Calculated properties

compound	space group	functional	result	expt.
double perovskite strontium aluminum tantalate	#225	DFT-r2SCAN	ρ 6.74 g/cc; energy above the convex hull of competing phases -55 meV atom⁻¹; crystal binding energy relative to isolated atoms 6.57 eV per atom	-
MnP-type RhSb	-	r2SCAN+rVV10	ρ 10.10 g/cc; energy above the convex hull of competing phases -59 meV atom⁻¹; crystal binding energy relative to isolated atoms 4.80 eV per atom; Fermi-level density of states 0.36 per eV per atom	density = 10.27 g/cm³ (X-ray density)